Relaxed structures from a DFT study of Se on Si's site at the intrinsic stacking fault on (111) in SiC (F-43m)

They can include metastable forms, forms that only their symmetry keeps from distorting, and reference structures, such as a clean host or a free molecule. Many lattices were held, and may come from another functional. Learned potentials proposed many of the starting structures, and made any amorphous part.

A periodic cell with the fault and a point defect at one site (132 C, 1 Se and 131 Si atoms), relaxed in r2SCAN:
264
Lattice="9.2362 -5.3325 0 0 10.6651 0 0 0 27.6685" pbc="T T T"
C 7.692 -2.669 1.877
C 3.074 -0.003 1.877
C 6.153 -0.003 1.877
C 9.232 -0.003 1.877
C 1.535 2.664 1.877
C 4.614 2.664 1.878
C 7.693 2.664 1.877
C 3.075 5.33 1.878
C 6.153 5.33 1.878
C 9.232 5.33 1.877
C 1.535 7.996 1.877
C 4.614 7.996 1.877
Si 9.231 -3.558 2.502
Si 4.614 -0.892 2.502
Si 7.693 -0.892 2.502
Si 3.075 1.775 2.501
Si 6.154 1.775 2.502
Si 9.232 1.775 2.503
Si 1.535 4.441 2.502
Si 4.614 4.441 2.503
Si 7.693 4.441 2.503
Si 3.074 7.107 2.503
Si 6.153 7.108 2.503
Si 1.535 9.773 2.501
C 9.231 -3.557 4.39
C 4.615 -0.892 4.391
C 7.692 -0.891 4.391
C 3.074 1.775 4.391
C 6.155 1.775 4.392
C 9.232 1.775 4.391
C 1.536 4.442 4.391
C 4.615 4.442 4.392
C 7.693 4.441 4.392
C 3.075 7.107 4.391
C 6.153 7.108 4.391
C 1.535 9.772 4.39
Si 6.154 -1.781 5.014
Si 9.232 -1.779 5.009
Si 1.534 0.885 5.004
Si 4.615 0.886 5.006
Si 7.695 0.886 5.014
Si 3.075 3.554 5.006
Si 6.156 3.554 5.011
Si 9.232 3.551 5.014
Si 1.536 6.22 5.014
Si 4.615 6.22 5.015
Si 7.692 6.219 5.014
Si 3.076 8.884 5.009
C 6.156 -1.778 6.905
C 9.231 -1.777 6.905
C 1.533 0.885 6.903
C 4.617 0.887 6.907
C 7.695 0.887 6.906
C 3.077 3.554 6.907
C 6.16 3.556 6.907
C 9.235 3.553 6.904
C 1.538 6.22 6.905
C 4.616 6.22 6.906
C 7.695 6.22 6.904
C 3.077 8.882 6.906
Si 4.62 -2.668 7.523
Si 7.692 -2.669 7.525
Si 3.074 -0.006 7.477
Si 6.162 -0.004 7.525
Si 1.532 2.664 7.477
Si 4.624 2.669 7.482
Si 7.7 2.663 7.525
Si 0 5.335 7.523
Si 3.078 5.338 7.525
Si 6.156 5.337 7.525
Si 9.227 5.327 7.524
Si 1.535 7.996 7.525
C 4.615 -2.665 9.415
C 7.695 -2.664 9.416
C 3.068 -0.06 9.402
C 6.16 -0.001 9.419
C 1.482 2.686 9.402
C 4.686 2.705 9.407
C 7.703 2.666 9.416
C 0 5.329 9.415
C 3.08 5.334 9.42
C 6.16 5.338 9.416
C 9.23 5.328 9.417
C 1.54 7.995 9.416
Si 6.158 -3.552 10.043
Si 7.704 -0.892 10.046
Se 3.084 1.78 10.027
Si 7.691 4.44 10.045
Si 0.004 7.109 10.043
Si 3.08 7.118 10.046
Si 9.193 -3.58 10.057
Si 4.656 -0.912 10.058
Si 6.206 1.758 10.059
Si 1.539 4.488 10.057
Si 4.626 4.495 10.059
Si 1.497 9.75 10.056
C 6.162 -3.552 11.931
C 1.542 -0.89 11.933
C 4.624 -0.889 11.934
C 7.703 -0.887 11.933
C 0.001 1.779 11.933
C 6.168 1.78 11.935
C 1.543 4.448 11.934
C 7.7 4.445 11.932
C 4.626 4.45 11.935
C 0.006 7.111 11.931
C 3.084 7.114 11.933
C 3.087 1.781 11.972
Si 3.083 -1.779 12.566
Si 6.17 -1.78 12.567
Si 1.507 0.869 12.574
Si 4.664 0.869 12.577
Si 7.711 0.887 12.568
Si 0.002 3.558 12.566
Si 3.085 3.603 12.577
Si 6.167 3.56 12.567
Si 9.234 3.552 12.567
Si 1.544 6.232 12.567
Si 4.624 6.233 12.568
Si 7.694 6.22 12.567
C 7.703 -4.441 14.456
C 3.085 -1.775 14.455
C 6.164 -1.774 14.456
C 1.549 0.893 14.453
C 4.623 0.893 14.455
C 7.704 0.892 14.457
C 0.006 3.558 14.455
C 3.086 3.556 14.455
C 6.164 3.558 14.456
C 1.546 6.224 14.456
C 4.625 6.225 14.457
C 0.006 8.891 14.456
Si 6.164 -3.552 15.092
Si 1.546 -0.89 15.091
Si 4.624 -0.89 15.091
Si 7.702 -0.885 15.091
Si 0.003 1.783 15.09
Si 3.085 1.781 15.092
Si 6.168 1.783 15.092
Si 1.542 4.449 15.091
Si 4.629 4.449 15.092
Si 7.704 4.447 15.091
Si 0.007 7.113 15.092
Si 3.085 7.112 15.091
C 6.162 -3.553 16.979
C 1.544 -0.886 16.978
C 4.623 -0.886 16.978
C 7.702 -0.887 16.979
C 0.005 1.779 16.978
C 3.083 1.78 16.977
C 6.162 1.779 16.978
C 1.544 4.445 16.978
C 4.622 4.446 16.978
C 7.701 4.445 16.979
C 0.005 7.112 16.979
C 3.083 7.112 16.979
Si 7.7 -4.443 17.609
Si 3.083 -1.776 17.609
Si 6.162 -1.776 17.609
Si 1.543 0.89 17.609
Si 4.623 0.89 17.609
Si 7.701 0.89 17.609
Si 0.004 3.557 17.609
Si 3.083 3.557 17.609
Si 6.161 3.557 17.609
Si 1.544 6.223 17.609
Si 4.622 6.223 17.609
Si 0.003 8.889 17.609
C 7.699 -4.443 19.49
C 3.08 -1.777 19.49
C 6.159 -1.777 19.491
C 1.541 0.89 19.49
C 4.62 0.89 19.49
C 7.698 0.889 19.49
C 0.002 3.555 19.49
C 3.08 3.555 19.49
C 6.159 3.556 19.491
C 1.541 6.222 19.491
C 4.62 6.222 19.491
C 0.002 8.888 19.49
Si 4.619 -2.666 20.122
Si 7.698 -2.666 20.122
Si 0.001 0.001 20.122
Si 3.08 0 20.122
Si 6.159 0 20.122
Si 1.541 2.667 20.122
Si 4.619 2.667 20.122
Si 7.698 2.667 20.122
Si 0.001 5.333 20.122
Si 3.08 5.333 20.122
Si 6.159 5.333 20.122
Si 1.54 7.999 20.122
C 4.617 -2.667 22.005
C 7.696 -2.667 22.005
C 0 0 22.005
C 3.078 0 22.004
C 6.157 0 22.005
C 1.539 2.666 22.005
C 4.618 2.666 22.005
C 7.696 2.666 22.005
C -0.001 5.332 22.005
C 3.078 5.332 22.005
C 6.157 5.332 22.005
C 1.539 7.998 22.005
Si 9.235 -3.556 22.635
Si 4.617 -0.889 22.635
Si 7.696 -0.889 22.635
Si 3.078 1.777 22.635
Si 6.157 1.777 22.635
Si 9.235 1.777 22.635
Si 1.538 4.443 22.635
Si 4.617 4.443 22.635
Si 7.696 4.443 22.635
Si 3.078 7.109 22.635
Si 6.156 7.109 22.635
Si 1.538 9.776 22.635
C 9.234 -3.557 24.518
C 4.615 -0.89 24.518
C 7.694 -0.891 24.518
C 3.076 1.776 24.518
C 6.155 1.776 24.518
C 9.234 1.776 24.518
C 1.537 4.442 24.518
C 4.616 4.442 24.518
C 7.694 4.442 24.518
C 3.076 7.108 24.518
C 6.155 7.108 24.518
C 1.537 9.775 24.518
Si 6.155 -1.779 25.147
Si 9.233 -1.779 25.147
Si 1.537 0.887 25.147
Si 4.616 0.887 25.147
Si 7.694 0.887 25.147
Si 3.076 3.553 25.147
Si 6.155 3.553 25.148
Si 9.234 3.553 25.147
Si 1.537 6.219 25.147
Si 4.615 6.219 25.147
Si 7.694 6.219 25.148
Si 3.076 8.886 25.147
C 6.154 -1.78 27.032
C 9.232 -1.78 27.032
C 1.536 0.886 27.032
C 4.615 0.887 27.032
C 7.693 0.887 27.032
C 3.075 3.553 27.032
C 6.154 3.553 27.032
C 9.233 3.553 27.032
C 1.536 6.219 27.032
C 4.614 6.219 27.032
C 7.693 6.219 27.032
C 3.075 8.885 27.032
Si 7.693 -2.668 27.66
Si 3.075 -0.002 27.66
Si 6.154 -0.002 27.66
Si 9.232 -0.002 27.66
Si 1.535 2.664 27.659
Si 4.615 2.664 27.66
Si 7.693 2.664 27.66
Si 3.075 5.33 27.66
Si 6.154 5.33 27.66
Si 9.232 5.33 27.66
Si 1.536 7.996 27.66
Si 4.614 7.996 27.66

A periodic cell with the fault and a point defect at one site (132 C, 1 Se and 131 Si atoms), relaxed in r2SCAN:
264
Lattice="9.2362 -5.3325 0 0 10.6651 0 0 0 27.6685" pbc="T T T"
C 4.619 -2.667 1.878
C 7.697 -2.667 1.877
C 0 -0.001 1.877
C 3.079 -0.001 1.878
C 6.158 -0.001 1.878
C 1.54 2.666 1.878
C 4.618 2.665 1.878
C 7.697 2.665 1.878
C 0 5.332 1.878
C 3.079 5.332 1.878
C 6.158 5.332 1.878
C 1.54 7.998 1.877
Si 6.158 -3.556 2.505
Si 1.54 -0.89 2.505
Si 4.618 -0.89 2.505
Si 7.697 -0.89 2.505
Si 0 1.777 2.505
Si 3.079 1.777 2.505
Si 6.158 1.777 2.505
Si 1.54 4.443 2.505
Si 4.619 4.443 2.505
Si 7.697 4.443 2.505
Si 0.001 7.109 2.505
Si 3.079 7.109 2.505
C 6.158 -3.556 4.389
C 1.54 -0.889 4.389
C 4.618 -0.89 4.39
C 7.697 -0.889 4.389
C 0 1.777 4.389
C 3.079 1.777 4.39
C 6.157 1.777 4.389
C 1.54 4.443 4.389
C 4.618 4.442 4.389
C 7.697 4.443 4.39
C 0 7.11 4.389
C 3.079 7.109 4.389
Si 7.698 -4.445 5.017
Si 3.079 -1.778 5.017
Si 6.158 -1.779 5.016
Si 1.54 0.888 5.017
Si 4.618 0.888 5.017
Si 7.697 0.888 5.015
Si 0 3.554 5.017
Si 3.079 3.554 5.017
Si 6.158 3.554 5.017
Si 1.54 6.221 5.016
Si 4.619 6.22 5.015
Si 0.001 8.887 5.017
C 7.697 -4.444 6.901
C 6.157 -1.779 6.9
C 1.539 0.888 6.901
C 4.617 0.888 6.901
C 7.696 0.889 6.899
C -0.001 3.554 6.901
C 3.078 3.554 6.901
C 6.157 3.554 6.902
C 1.539 6.22 6.9
C 4.618 6.219 6.899
C 0 8.887 6.901
C 3.078 8.887 6.901
Si 7.696 -2.667 7.528
Si 0 -0.001 7.529
Si 3.078 -0.001 7.529
Si 6.157 -0.001 7.526
Si 9.234 0 7.525
Si 1.539 2.665 7.529
Si 4.617 2.665 7.529
Si 7.698 2.666 7.527
Si 3.079 5.332 7.526
Si 6.158 5.332 7.527
Si 1.539 7.997 7.528
Si 4.617 7.996 7.525
C 7.695 -2.666 9.411
C 0.001 0 9.412
C 3.078 -0.001 9.414
C 6.157 -0.001 9.411
C 9.231 0.001 9.409
C 1.538 2.665 9.414
C 4.616 2.665 9.415
C 7.698 2.667 9.411
C 3.078 5.331 9.411
C 6.159 5.332 9.411
C 1.539 7.996 9.411
C 4.617 7.994 9.408
Si 6.158 -3.556 10.039
Si 9.233 -3.555 10.042
Si 4.617 -0.896 10.03
Si 7.695 -0.89 10.039
Si 3.075 1.775 10.045
Si 6.16 1.778 10.035
Si 1.533 4.446 10.03
Si 4.62 4.445 10.035
Si 7.7 4.445 10.04
Si 0 7.11 10.04
Si 3.077 7.108 10.039
Si 1.539 9.773 10.042
C 9.232 -3.551 11.917
C 4.618 -0.901 11.911
C 7.695 -0.889 11.927
C 3.072 1.773 11.939
C 6.161 1.777 11.92
C 9.235 1.777 11.924
C 1.529 4.449 11.911
C 4.619 4.446 11.92
C 7.7 4.445 11.923
C 3.078 7.107 11.926
C 6.157 7.109 11.924
C 1.541 9.77 11.917
Si 4.618 0.875 12.508
Si 3.067 3.561 12.508
Si 7.7 -4.442 12.562
Si 6.157 -1.781 12.554
Si 9.233 -1.784 12.555
Si 1.516 0.875 12.595
Si 7.701 0.887 12.561
Si 6.163 3.558 12.552
Si 1.536 6.222 12.554
Si 4.619 6.226 12.561
Si 0.004 8.888 12.563
Si 3.073 8.887 12.555
C 1.42 0.819 14.408
C 4.735 0.798 14.387
C 6.168 3.56 14.439
C 3.06 3.701 14.387
C 6.158 -1.778 14.451
C 9.226 -1.785 14.451
C 7.716 0.881 14.453
C 9.228 3.53 14.454
C 1.539 6.221 14.45
C 4.621 6.241 14.453
C 7.671 6.226 14.454
C 3.067 8.881 14.451
Si 6.154 -3.552 15.081
Si 1.523 -0.868 15.063
Si 4.607 -0.935 15.087
Si 7.694 -0.891 15.081
Si 0.01 1.752 15.063
Si 6.194 1.79 15.093
Si 7.704 4.448 15.071
Si 1.494 4.457 15.087
Si 4.648 4.468 15.093
Si 0.001 7.105 15.081
Si 3.076 7.108 15.081
Se 3.566 2.058 15.283
C 6.154 -3.551 16.978
C 9.227 -3.557 16.97
C 4.613 -0.888 16.981
C 7.697 -0.892 16.978
C 6.17 1.769 16.987
C 1.539 4.438 16.981
C 7.694 4.441 16.971
C 4.617 4.458 16.987
C 0.002 7.104 16.978
C 3.076 7.111 16.978
C 1.534 9.768 16.97
C 3.078 1.776 17.125
Si 6.161 -1.78 17.606
Si 9.231 -1.788 17.604
Si 1.495 0.862 17.601
Si 7.709 0.881 17.611
Si 6.158 3.555 17.604
Si 9.233 3.551 17.598
Si 1.539 6.224 17.605
Si 4.618 6.235 17.611
Si 7.692 6.219 17.598
Si 3.068 8.887 17.604
Si 4.663 0.866 17.662
Si 3.082 3.603 17.661
C 6.158 -1.778 19.494
C 1.537 0.886 19.494
C 4.625 0.882 19.524
C 7.7 0.885 19.498
C 0 3.553 19.492
C 3.078 3.564 19.524
C 6.156 3.553 19.493
C 9.233 3.553 19.489
C 1.54 6.221 19.493
C 4.617 6.225 19.498
C 7.695 6.219 19.489
C 3.077 8.887 19.492
Si 4.617 -2.664 20.123
Si 7.697 -2.67 20.12
Si 3.074 -0.005 20.127
Si 6.168 -0.007 20.136
Si 1.533 2.663 20.127
Si 4.623 2.668 20.135
Si 7.697 2.664 20.121
Si 0.002 5.33 20.123
Si 3.078 5.345 20.136
Si 6.157 5.333 20.121
Si 9.231 5.329 20.122
Si 1.536 7.999 20.12
C 4.618 -2.665 22.009
C 7.697 -2.668 22.007
C 3.077 -0.001 22.011
C 6.161 -0.003 22.017
C 1.538 2.664 22.011
C 4.619 2.666 22.016
C 7.696 2.665 22.008
C 0.002 5.33 22.009
C 3.079 5.336 22.017
C 6.157 5.332 22.007
C 9.234 5.33 22.008
C 1.539 7.998 22.007
Si 6.157 -3.556 22.635
Si 9.235 -3.557 22.637
Si 4.618 -0.89 22.639
Si 7.7 -0.892 22.639
Si 3.078 1.776 22.639
Si 6.159 1.776 22.64
Si 1.54 4.443 22.639
Si 4.619 4.445 22.64
Si 7.695 4.442 22.636
Si 0 7.109 22.635
Si 3.078 7.113 22.639
Si 1.537 9.775 22.637
C 4.618 -0.89 24.523
C 7.699 -0.891 24.523
C 0 1.776 24.522
C 3.079 1.776 24.523
C 6.158 1.776 24.524
C 1.54 4.442 24.523
C 4.619 4.443 24.524
C 7.696 4.442 24.521
C 0 7.109 24.521
C 3.079 7.111 24.523
C 6.157 7.109 24.521
C 1.539 9.775 24.522
Si 6.158 -1.779 25.149
Si 1.539 0.887 25.149
Si 4.618 0.888 25.15
Si 7.698 0.887 25.15
Si 3.079 3.554 25.15
Si 1.539 6.221 25.149
Si 4.618 6.221 25.15
Si 7.696 6.22 25.148
Si 0 8.886 25.149
Si 3.078 -1.778 25.15
Si 0.001 3.553 25.15
Si 6.158 3.554 25.15
C 3.079 -1.778 27.035
C 6.158 -1.779 27.034
C 1.539 0.888 27.034
C 4.618 0.888 27.034
C 7.697 0.887 27.034
C 0.001 3.554 27.035
C 3.079 3.554 27.035
C 6.158 3.554 27.035
C 1.54 6.22 27.034
C 4.618 6.221 27.034
C 7.697 6.22 27.033
C 0 8.886 27.034
Si 4.618 -2.667 27.662
Si 7.697 -2.668 27.661
Si 3.079 -0.001 27.662
Si 6.158 -0.001 27.661
Si 1.54 2.665 27.662
Si 4.618 2.665 27.662
Si 7.697 2.665 27.662
Si 0 5.331 27.662
Si 3.079 5.332 27.661
Si 6.158 5.332 27.661
Si 1.539 7.998 27.661
Si 0 10.664 27.661

A periodic cell with the fault and a point defect at one site (132 C, 1 Se and 131 Si atoms), relaxed in r2SCAN:
264
Lattice="9.2362 -5.3325 0 0 10.6651 0 0 0 27.6685" pbc="T T T"
C 4.619 -2.668 1.881
C 7.698 -2.668 1.881
C 0.001 -0.001 1.881
C 3.079 -0.002 1.881
C 6.158 -0.001 1.881
C 1.54 2.665 1.881
C 4.618 2.665 1.881
C 7.697 2.665 1.881
C 0.001 5.331 1.881
C 3.079 5.332 1.88
C 6.158 5.331 1.881
C 1.54 7.998 1.881
Si 6.158 -3.556 2.508
Si 1.54 -0.89 2.509
Si 4.619 -0.89 2.509
Si 7.698 -0.89 2.508
Si 0.001 1.777 2.508
Si 3.079 1.776 2.509
Si 6.157 1.777 2.508
Si 1.54 4.443 2.508
Si 4.619 4.443 2.508
Si 7.697 4.443 2.509
Si 0 7.109 2.508
Si 3.079 7.11 2.508
C 6.159 -3.554 4.393
C 1.54 -0.888 4.394
C 4.619 -0.888 4.394
C 7.697 -0.888 4.393
C 0.002 1.779 4.392
C 3.079 1.778 4.393
C 6.157 1.779 4.392
C 1.54 4.445 4.392
C 4.618 4.445 4.392
C 7.697 4.445 4.393
C 0 7.111 4.392
C 3.079 7.112 4.392
Si 7.699 -4.442 5.019
Si 3.079 -1.776 5.022
Si 6.158 -1.776 5.021
Si 1.54 0.89 5.021
Si 4.618 0.889 5.021
Si 7.696 0.89 5.019
Si 0.001 3.556 5.02
Si 3.079 3.556 5.021
Si 6.157 3.556 5.02
Si 1.54 6.223 5.019
Si 4.619 6.223 5.019
Si 0 8.889 5.021
C 7.7 -4.44 6.902
C 3.079 -1.774 6.908
C 6.158 -1.775 6.906
C 1.54 0.891 6.906
C 4.618 0.891 6.906
C 7.694 0.893 6.902
C 0.002 3.558 6.905
C 3.079 3.558 6.905
C 6.157 3.558 6.905
C 1.539 6.225 6.903
C 4.619 6.224 6.903
C 0 8.89 6.906
Si 4.619 -2.664 7.533
Si 7.699 -2.663 7.532
Si 0.001 0.003 7.533
Si 3.079 0.005 7.537
Si 6.157 0.003 7.533
Si 9.234 0.006 7.527
Si 1.542 2.668 7.534
Si 4.617 2.668 7.534
Si 7.696 2.67 7.532
Si 3.079 5.337 7.53
Si 6.161 5.339 7.527
Si 1.54 8.001 7.533
C 4.619 -2.664 9.418
C 7.7 -2.66 9.418
C 0.003 0.004 9.419
C 3.079 0.008 9.426
C 6.156 0.004 9.419
C 9.229 0.011 9.405
C 1.541 2.671 9.419
C 4.618 2.671 9.419
C 7.695 2.673 9.418
C 3.079 5.337 9.412
C 6.166 5.344 9.406
C 1.54 8.002 9.418
Si 6.161 -3.549 10.043
Si 1.542 -0.888 10.044
Si 4.617 -0.888 10.043
Si 7.699 -0.882 10.043
Si 0.002 1.784 10.043
Si 6.157 1.784 10.043
Si 9.234 1.784 10.043
Si 1.528 4.455 10.029
Si 4.631 4.455 10.029
Si 7.697 4.451 10.043
Si 3.079 7.112 10.046
Si 3.08 1.789 10.056
C 6.162 -3.546 11.928
C 1.541 -0.889 11.93
C 4.619 -0.89 11.93
C 7.697 -0.881 11.931
C 0 1.782 11.932
C 6.159 1.782 11.932
C 9.233 1.787 11.928
C 1.513 4.464 11.893
C 4.645 4.464 11.893
C 7.699 4.451 11.931
C 3.079 7.112 11.934
C 3.08 1.804 11.97
Si 1.534 0.887 12.54
Si 4.625 0.887 12.54
Si 3.079 3.653 12.537
Si 7.696 -4.438 12.56
Si 3.079 -1.778 12.56
Si 6.164 -1.774 12.561
Si 7.699 0.895 12.56
Si 0.006 3.563 12.552
Si 6.153 3.563 12.552
Si 9.231 3.559 12.561
Si 1.537 6.227 12.566
Si 4.622 6.227 12.566
C 3.079 3.988 14.294
C 1.452 0.792 14.443
C 4.709 0.79 14.443
C 7.7 -4.439 14.456
C 3.079 -1.776 14.458
C 6.186 -1.777 14.456
C 7.695 0.894 14.456
C 0.013 3.563 14.451
C 6.146 3.562 14.451
C 9.209 3.556 14.456
C 1.496 6.292 14.459
C 4.663 6.292 14.459
Si 6.184 -3.532 15.09
Si 9.216 -3.543 15.095
Si 4.641 -0.948 15.101
Si 7.706 -0.882 15.085
Se 3.081 1.726 15.11
Si 6.179 1.789 15.095
Si 9.212 1.801 15.09
Si 1.534 4.52 15.056
Si 4.624 4.52 15.056
Si 7.689 4.451 15.085
Si 3.079 7.111 15.077
Si 1.519 9.717 15.101
C 4.627 -0.914 16.989
C 7.701 -0.896 16.981
C 0.007 1.768 16.985
C 6.152 1.768 16.985
C 9.228 1.771 16.985
C 1.542 4.439 16.964
C 4.616 4.438 16.963
C 7.694 4.436 16.981
C 3.08 7.102 16.977
C 6.167 7.103 16.985
C 1.533 9.752 16.989
C 3.079 1.713 17.109
Si 6.17 -1.794 17.617
Si 1.509 0.844 17.645
Si 4.65 0.844 17.644
Si 7.699 0.879 17.612
Si 9.225 3.539 17.617
Si 0.007 3.552 17.604
Si 3.079 3.568 17.603
Si 6.152 3.552 17.604
Si 1.539 6.215 17.602
Si 4.619 6.215 17.602
Si 7.697 6.211 17.612
Si 3.08 8.87 17.614
C 6.163 -1.788 19.501
C 1.531 0.871 19.516
C 4.628 0.871 19.516
C 7.697 0.878 19.498
C 0.003 3.547 19.492
C 3.08 3.542 19.489
C 6.156 3.547 19.491
C 9.233 3.545 19.501
C 1.54 6.213 19.491
C 4.619 6.213 19.491
C 7.698 6.211 19.498
C 3.08 8.877 19.498
Si 7.701 -2.676 20.126
Si 3.08 -0.015 20.133
Si 6.167 -0.015 20.138
Si 1.538 2.657 20.125
Si 4.621 2.657 20.125
Si 7.694 2.656 20.126
Si 0.003 5.324 20.123
Si 3.079 5.326 20.12
Si 6.156 5.324 20.123
Si 9.228 5.318 20.138
Si 1.539 7.989 20.125
Si 4.621 7.988 20.125
C 7.7 -2.674 22.011
C 3.08 -0.01 22.015
C 6.161 -0.01 22.019
C 1.541 2.658 22.01
C 4.618 2.658 22.01
C 7.695 2.658 22.011
C 0.002 5.325 22.009
C 3.08 5.324 22.007
C 6.158 5.325 22.009
C 9.234 5.322 22.019
C 1.539 7.991 22.01
C 4.619 7.99 22.01
Si 4.62 -0.898 22.642
Si 7.701 -0.898 22.642
Si 0.001 1.77 22.641
Si 3.08 1.77 22.639
Si 6.158 1.769 22.641
Si 1.541 4.436 22.637
Si 4.619 4.436 22.637
Si 7.695 4.435 22.642
Si 0 7.102 22.638
Si 3.079 7.102 22.637
Si 6.159 7.102 22.638
Si 1.539 9.767 22.642
C 4.619 -0.896 24.525
C 7.699 -0.896 24.525
C 0.002 1.771 24.525
C 3.08 1.771 24.524
C 6.158 1.771 24.525
C 1.541 4.437 24.522
C 4.619 4.438 24.522
C 7.696 4.437 24.525
C 0 7.104 24.523
C 3.08 7.103 24.522
C 6.159 7.104 24.523
C 1.54 9.769 24.525
Si 6.159 -1.784 25.152
Si 1.541 0.882 25.152
Si 4.619 0.882 25.152
Si 7.698 0.883 25.152
Si 0.002 3.549 25.153
Si 3.08 3.549 25.151
Si 6.157 3.549 25.153
Si 1.54 6.215 25.151
Si 4.619 6.215 25.151
Si 7.698 6.215 25.152
Si 0 8.881 25.152
Si 3.08 8.881 25.152
C 6.159 -1.782 27.037
C 1.54 0.885 27.037
C 4.619 0.885 27.037
C 7.698 0.885 27.037
C 0.001 3.551 27.037
C 3.08 3.551 27.036
C 6.158 3.551 27.037
C 1.54 6.218 27.036
C 4.619 6.218 27.036
C 7.698 6.217 27.037
C 0 8.884 27.037
C 3.079 8.883 27.037
Si 7.698 -2.67 27.665
Si 3.079 -0.004 27.665
Si 6.158 -0.004 27.665
Si 1.541 2.663 27.665
Si 4.618 2.663 27.665
Si 7.697 2.663 27.665
Si 0.001 5.329 27.664
Si 3.079 5.329 27.664
Si 6.158 5.329 27.664
Si 1.54 7.995 27.664
Si 4.619 7.995 27.664
Si 0.001 10.661 27.665
